Computed values

Compound	System	Functional	I–H distance (bond broken in the reaction) [Å]	Mayer bond order of the reaction's scissile I–H bond	r_Rh–I (bond formed during the reaction) [Å]	Rh-I MBO (bond formed on reaction)	r_Rh–H (bond formed during the reaction) [Å]	Rh-H MBO (bond formed on reaction)
reactant complex of the gas-phase oxidative addition Rh(hfac)(CO) + HI → RhH(hfac)I(CO)	singlet; hfac: hexafluoroacetylacetonate	ωB97X-D3(BJ)	1.61	0.95	2.58	0.64	3.15	0.00